Calculated properties

crystal	symmetry	method	result
YBrF2	R-3m	r²SCAN	r2SCAN gap without SOC 5.46 eV
Sr3Th2PuN6	No. 12	r²SCAN	magnetic moment per atom 0.33 μB per atom
Na2IrTeO6	No. 146	r²SCAN	volume 12.7 Å3/atom
C11H12CoN2O4	No. 2	r²SCAN+rVV10	N–H nearest-neighbor distance 1.02 Å; H–C nearest-neighbor distance 1.08 Å; C–O nearest-neighbor distance 1.24 Å; N–C nearest-neighbor distance 1.33 Å; shortest C–C distance 1.34 Å; Co–O nearest-neighbor distance 1.99 Å
CoNb3Te6	No. 182	r²SCAN	Co–Te nearest-neighbor distance 2.70 Å; Nb–Te nearest-neighbor distance 2.80 Å
Nb2WSe6	No. 12	r²SCAN+rVV10	Im ε_inter at ħω = 0.5 eV 29; Im ε_inter at ħω = 0.75 eV 14; Im ε_inter at ħω = 1 eV 8.3; Im ε_inter at ħω = 1.25 eV 6.5; Im ε_inter at ħω = 1.5 eV 7.0; Im ε_inter at ħω = 2 eV 13
Sr3UN4	No. 13	r²SCAN	mean atoms-in-molecules (AIM) charge on Sr 1.44 e; mean atoms-in-molecules (AIM) charge on U 2.45 e; mean atoms-in-molecules (AIM) charge on N -1.69 e
EuTiF6	Fm-3m	HSE	computed band gap 0.82 eV